Calculated properties

compound, space group, system, functional, result, measured
CuMgFeO3, "P2_1/c, No. 14", -, r2SCAN+U, mass per unit volume 4.94 g/cm³; energy relative to competing phases 28 meV atom⁻¹, -
Mo7B2, "Pmmn, No. 59", -, r²SCAN, mass per unit volume 9.64 g/cm³; energy relative to competing phases 9 meV atom⁻¹; cohesive energy (E_coh) 5.98 eV atom⁻¹; density of states at the Fermi level 0.48 per eV per atom, -
SrLa2Cu3O7, "Pbam, No. 55", -, r2SCAN+U, mass per unit volume 6.68 g/cm³; energy relative to competing phases 19 meV atom⁻¹, -
WMo2N6, "Pm, No. 6", -, r²SCAN, mass per unit volume 5.62 g/cm³; energy relative to competing phases 76 meV atom⁻¹; cohesive energy (E_coh) 5.70 eV atom⁻¹; density of states at the Fermi level 0.01 per eV per atom, -
IrWO5, Pnna, -, r2SCAN+rVV10, mass per unit volume 9.75 g/cm³; energy relative to competing phases 161 meV atom⁻¹; cohesive energy (E_coh) 5.91 eV atom⁻¹; density of states at the Fermi level 0.32 per eV per atom, -
CoSn4, Ccce, -, r²SCAN, mass per unit volume 7.92 g/cm³; energy relative to competing phases 87 meV atom⁻¹; cohesive energy (E_coh) 3.47 eV atom⁻¹; density of states at the Fermi level 0.38 per eV per atom, -
InAlSnO4, "P4/nmm, No. 129", -, r2SCAN+rVV10, mass per unit volume 5.03 g/cm³; energy relative to competing phases 231 meV atom⁻¹; cohesive energy (E_coh) 5.11 eV atom⁻¹, -
Ti4Ru3Cu3, "P4/mmm, No. 123", no spin, r²SCAN, mass per unit volume 8.23 g/cm³; cohesive energy (E_coh) 5.43 eV atom⁻¹; density of states at the Fermi level 0.598 per eV per atom, -
frohbergite (FeTe2), -, -, r2SCAN+rVV10, mass per unit volume 8.24 g/cm³; cohesive energy (E_coh) 3.41 eV atom⁻¹, "density 8.094 g/cm³ (frohbergite, X-ray), cohesive energy 3.02 eV per atom (atomization enthalpy at 298 K, from formation enthalpy)"
WAsO4, P1, -, r2SCAN+rVV10, mass per unit volume 5.95 g/cm³; energy relative to competing phases 41 meV atom⁻¹; cohesive energy (E_coh) 5.68 eV atom⁻¹, -
WNi3P4, "P-6m2, No. 187", -, r2SCAN+rVV10, mass per unit volume 7.82 g/cm³; cohesive energy (E_coh) 5.09 eV atom⁻¹; density of states at the Fermi level 0.367 per eV per atom, -
Mg2Cd5FeSn4O16, "P1, No. 1", -, r2SCAN+U, mass per unit volume 6.34 g/cm³; energy relative to competing phases 4 meV atom⁻¹, -
Fe8BeB15, "P1, No. 1", -, r²SCAN, mass per unit volume 5.97 g/cm³; energy relative to competing phases 105 meV atom⁻¹; cohesive energy (E_coh) 5.69 eV atom⁻¹; density of states at the Fermi level 0.36 per eV per atom, -
HfTa2Sn3, "Amm2, No. 38", -, r²SCAN, mass per unit volume 11.94 g/cm³; energy relative to competing phases 84 meV atom⁻¹; cohesive energy (E_coh) 5.43 eV atom⁻¹; density of states at the Fermi level 0.42 per eV per atom, -
In2BiSb, "Cmmm, No. 65", -, r2SCAN+rVV10, mass per unit volume 6.08 g/cm³; energy relative to competing phases 80 meV atom⁻¹; cohesive energy (E_coh) 2.70 eV atom⁻¹; density of states at the Fermi level 0.00 per eV per atom, -
RhMo2Te4, "P-1, No. 2", -, r2SCAN+rVV10, mass per unit volume 8.71 g/cm³; energy relative to competing phases 122 meV atom⁻¹; cohesive energy (E_coh) 4.21 eV atom⁻¹; density of states at the Fermi level 0.32 per eV per atom, -
PdC, F-43m, -, r2SCAN+rVV10, mass per unit volume 7.73 g/cm³; energy relative to competing phases 1226 meV atom⁻¹; cohesive energy (E_coh) 4.85 eV atom⁻¹; density of states at the Fermi level 0.45 per eV per atom, -
MgCoTe3, "P4/mmm, No. 123", -, r2SCAN+rVV10, mass per unit volume 6.59 g/cm³; energy relative to competing phases 356 meV atom⁻¹; cohesive energy (E_coh) 3.04 eV atom⁻¹; density of states at the Fermi level 0.45 per eV per atom, -
Mn2Zn3Sb4, "R3m, No. 160", -, r2SCAN+rVV10, mass per unit volume 6.78 g/cm³; energy relative to competing phases 168 meV atom⁻¹; cohesive energy (E_coh) 2.54 eV atom⁻¹; density of states at the Fermi level 0.34 per eV per atom, -
LiFePO4, Pnma, -, r2SCAN+U, mass per unit volume 3.60 g/cm³; energy relative to competing phases -14 meV atom⁻¹, density 3.6 g/cm³ (triphylite)
Y5C3As, "Cmcm, No. 63", -, r²SCAN, mass per unit volume 5.24 g/cm³; cohesive energy (E_coh) 5.89 eV atom⁻¹; density of states at the Fermi level 0.035 per eV per atom, -
BaOs2O6, "P4/m, No. 83", -, r²SCAN, mass per unit volume 8.76 g/cm³; energy relative to competing phases 60 meV atom⁻¹; cohesive energy (E_coh) 5.57 eV atom⁻¹; density of states at the Fermi level 0.22 per eV per atom, -
LaMg2MnGaP4, "P2_1/m, No. 11", -, r2SCAN+rVV10, mass per unit volume 4.07 g/cm³; energy relative to competing phases 94 meV atom⁻¹; cohesive energy (E_coh) 4.01 eV atom⁻¹, -
Li3YMn2Zr2N6, "Cm, No. 8", -, r²SCAN, mass per unit volume 4.98 g/cm³; energy relative to competing phases 116 meV atom⁻¹; cohesive energy (E_coh) 5.13 eV atom⁻¹, -